According to MACE-MPA-0 (machine-learned potential), RhSn$_{2}$ in Cmce (+2% biaxial strain in the (010) plane) has an energy relative to the unstrained cell of 7.623 meV/atom and a mean in-plane stress, positive in tension of 2.854 GPa.

At the MACE-MPA-0 (machine-learned potential) level, AlBiS in Cmc2$_{1}$ (-1% biaxial strain in the (001) plane) shows an energy relative to the unstrained cell of 1.410 meV/atom and a mean in-plane stress, positive in tension of -0.831 GPa.

According to r²SCAN, Ag$_{2}$VPO$_{6}$ in C2/m (+1% biaxial strain in the (100) plane) has an energy relative to the unstrained cell of 1.330 meV/atom and a mean in-plane stress, positive in tension of 2.045 GPa.

At the PET-MAD-S 1.6 (machine-learned potential) level, L12 NbCo3 in Pm-3m (-0.8% uniaxial strain along [001]) shows an energy relative to the unstrained cell of 0.689 meV/atom and a uniaxial stress, positive in tension of -2.303 GPa.

According to EAM (force field), Cu$_{4}$Al in P2$_{1}$3 (-2% biaxial strain in the (110) plane) has an energy relative to the unstrained cell of 2.848 meV/atom and a mean in-plane stress, positive in tension of -1.758 GPa.

According to rev-vdW-DF2, Sn$_{5}$S$_{7}$ in P-3m1 (-1.6% biaxial strain in the (0001) plane) (remark: doubtful) has an energy relative to the unstrained cell of 3.345 meV/atom.

According to MACE-MPA-0 (machine-learned potential), Ba$_{4}$Au$_{2}$BiP in Pmmm (+1.12% shear strain between [001] and [010]) has an energy relative to the unstrained cell of 0.135 meV/atom and a shear stress of 0.117 GPa.

According to r²SCAN, SnSi$_{4}$Ge$_{4}$C in Cm (+2.25% biaxial strain in the (100) plane, other dimensions held) has an energy relative to the unstrained cell of 12.59 meV/atom and a mean in-plane stress, positive in tension of 4.287 GPa.

According to optB88-vdW, Sb$_{2}$InSn in P4/mmm (-3% biaxial strain in the (001) plane, other dimensions held) (remark: doubtful) has an energy relative to the unstrained cell of 23.13 meV/atom.

At the SevenNet-l3i5 (machine-learned potential) level, K$_{2}$PbCd$_{2}$Te$_{4}$ in C2/m (+1% uniaxial strain along [100]) shows an energy relative to the unstrained cell of 0.268 meV/atom and a uniaxial stress, positive in tension of 0.227 GPa.

According to PET-MAD-S 1.6 (machine-learned potential), WNi$_{5}$Al$_{4}$ in P4/mmm (+3% biaxial strain in the (001) plane, other dimensions held) has an energy relative to the unstrained cell of 22.96 meV/atom and a mean in-plane stress, positive in tension of 9.588 GPa.

According to r²SCAN, 21H-SiC in P3m1 (-1% biaxial strain in the (0001) plane) has an energy relative to the unstrained cell of 4.119 meV/atom and a mean in-plane stress, positive in tension of -6.513 GPa.

At the r²SCAN level, Al2InAs3 in Cmc21 (-0.75% uniaxial strain along [001]) shows an energy relative to the unstrained cell of 0.574 meV/atom and a uniaxial stress, positive in tension of -1.001 GPa.

According to MEAM (force field), V5Pd in C2/m (-2.25% biaxial strain in the (001) plane) (remark: doubtful: it relaxed to a cell whose proportions differ from the given one's by over 8%) has an energy relative to the unstrained cell of 10.78 meV/atom and a mean in-plane stress, positive in tension of -5.567 GPa.

At the SG4 level, Sc$_{2}$Se$_{3}$ in Fddd (+1% biaxial strain in the (001) plane) shows an energy relative to the unstrained cell of 1.434 meV/atom and a mean in-plane stress, positive in tension of 1.056 GPa.

At the r²SCAN level, Zr2Co2Li in Immm (-1% uniaxial strain along [010]) shows an energy relative to the unstrained cell of 0.738 meV/atom and a uniaxial stress, positive in tension of -1.373 GPa.